Simulation summary

Zr3Pd2Al in P4/mmm, (101) surface, 11.7 Å film by v2-sregTM => work function 3.93 eV
HfFePtAl in F-43m, (110) surface, 10.9 Å film by GGA-PBEsol (remark: doubtful) => work function 4.35 eV
Pd₂ZnIn₂, slab cut parallel to the (100) plane, film thickness ~10 Å, plane indexed on the ordered lattice, Mg replacing the outermost In atoms by HISS+SOC => work function 3.83 eV
orthorhombic NbAu₂(001) in Cmcm, 7.2-Å-thick slab by r2SCAN+SOC => work function 4.93 eV
SrAg₂GaSi, slab cut parallel to the (100) plane, film thickness ~9 Å, plane indexed on the ordered lattice, Pd replacing the outermost Ag atoms by GGA-PBEsol => work function 3.60 eV
MgRu₂Al₃, slab cut parallel to the (110) plane, film thickness ~9 Å, plane indexed on the ordered lattice, Ga replacing the outermost Al atoms by r²SCAN => work function 4.35 eV
tetragonal PdAuIn₄(101) in P4/mmm, 11.1-Å-thick slab by r2SCAN+D3(BJ)-ATM => work function 4.14 eV
monoclinic Zr₅Ru(100) in C2/m, 5.1-Å-thick slab by r2SCAN+SOC => work function 3.53 eV
tetragonal TaRh₂(001) in I4₁/amd, 6.0-Å-thick slab by EV93 => work function 4.16 eV
SrAl in R-3m, (11-20) surface, 11.2 Å film by HSE => work function 3.14 eV
trigonal PdNiAuIn₂(112̄0) in P3m1, 6.5-Å-thick slab by r²SCAN => work function 4.46 eV
tetragonal Ti₃RuPd₄(110) in P4/mmm, 6.7-Å-thick slab by r²SCAN => work function 4.49 eV
Ni2Si, (100) film, about 8 Å thick, with Co for the outermost Ni by r²SCAN (remark: doubtful) => work function 4.66 eV
Ir₃Si, slab cut parallel to the (101) plane, ~11 Å thick, outermost Ir replaced by Rh by HSE => work function 4.91 eV
monoclinic Ca₂Mg₃Au₂Ga(010) in Cm, 4.4-Å-thick slab by HSE => work function 3.15 eV
trigonal La₃Bi₂Se(101̄0) in P3̄m1, 11.7-Å-thick slab by HSE03 => work function 3.12 eV
HfSnPtS₆, aluminum dopant on a platinum site (Al_Pt) in a sheet, 1 in every 4 substituted by LDA => work function 6.80 eV
hexagonal Y₆RuGa₂(101̄0) in P6̄2m, 13.4-Å-thick slab by r²SCAN => work function 2.99 eV
layered perovskite Sr2RuO4 in I4/mmm, (001) surface, 12.7 Å film by LDA => work function 2.75 eV
Nb₂In₅, slab cut parallel to the (100) plane, ~10 Å thick, outermost In replaced by Zn by HSEsol => work function 4.06 eV
tetragonal Zr₂O(001) in P4₂/mnm, 4.9-Å-thick slab by GGA-PBEsol => work function 3.36 eV
Ru₄Ni₃, slab cut parallel to the (100) plane, approximately 8 Å thick, {221} in cubic notation, with rhodium replacing the outermost ruthenium by HSE => work function 4.67 eV
rhombohedral Ti₂CAs(112̄0) in R3̄m, 9.5-Å-thick slab by r2SCAN+SOC => work function 4.28 eV
tetragonal Au₂Cu₂Sn(100) in P4/mbm, 13.8-Å-thick slab by HSE (remark: doubtful) => work function 4.30 eV
hexagonal CaY₂Cu₆(101̄0) in P6/mmm, 6.3-Å-thick slab by r2SCAN+SOC => work function 3.68 eV
hexagonal ScCo₂(101̄0) in P6₃/mmc, 12.4-Å-thick slab by HSE => work function 3.49 eV
FeIr2Ni8 in C2/m, (110) surface, 10.3 Å film by HISS (remark: doubtful) => work function 4.41 eV
tetragonal Ca₄SnP(101) in P4/mmm, 8.2-Å-thick slab by r²SCAN => work function 1.91 eV
monoclinic WMo₂ReS₈ in Cm, 2D form, 2-layer slab by optB88-vdW => work function 4.35 eV
tetragonal Ag₂CuSnTe₄(100) in I4̄2m, 12.2-Å-thick slab by GGA-PBEsol => work function 4.70 eV
La3Co3Sb in P63/m, (0001) surface, 4.2 Å film by GGA-PBEsol => work function 2.76 eV
cubic VMo₃(110) in Fm3̄m, 4.4-Å-thick slab by LDA => work function 5.03 eV